Q: What does AM05 give for SrCaTe2 (P4/mmm)?
A: The theoretical E_gap is 1.92 eV.

Task: estimate the r2SCAN+rVV10 result for Ag4TiTe4 (No. 121).
Answer: mean atomic volume 28.8 A^3/atom

Task: estimate the r2SCAN+D3(BJ) result for CsNaS (P-6m2).
Answer: formation enthalpy -1.27 eV per atom

Task: estimate the PBEsol result for NbNi2Si2 (No. 139).
Answer: theoretical E_gap 0.00 eV

Task: estimate the PBEsol result for MnCoPtAu (Pmmm) (remark: not the ground state).
Answer: formation enthalpy 0.00 eV per atom

Q: What does PBEsol+D3 give for Mg2HgTe3 (No. 9)?
A: The theoretical E_gap is 1.52 eV.

Q: What does BEEF-vdW give for Ti3Se2 (I4/mmm) (on the lattice of Hf3Se2)?
A: The average DOS within approximately ±0.2 eV of the Fermi level is 0.671 states/eV per atom.

Q: What does WC give for CuTi2As3 (No. 115) (constrained to the CuHf2As3 lattice)?
A: The average DOS within approximately ±0.2 eV of the Fermi level is 0.596 states/eV per atom.